DFT results

At the HSE06 level, Ni on Bi's site in rhombohedral Bi2Se3 (space group R-3m) (remark: this charge state isn't settled) shows a dNN(Ni–Se) at q = -1 of 2.58 Å and a Ni displacement from the ideal lattice site, charge state -1 of 0.25 Å.